First-principles data

PtCoNi2Ge4 (Pm) by r²SCAN => average bond length from Ni to its 10 closest atoms 2.602 Å, average bond length from Co to its 10 closest atoms 2.549 Å
Co1 Ni1 Pd1 Pt3 Si6 (Pm, no. 6) by r²SCAN => average bond length from Ni to its 10 closest atoms 2.606 Å, average bond length from Co to its 10 closest atoms 2.580 Å
Co2 Ge4 Ni1 Pt1 (Pm, no. 6) by r²SCAN => average bond length from Ni to its 10 closest atoms 2.572 Å, average bond length from Co to its 10 closest atoms 2.599 Å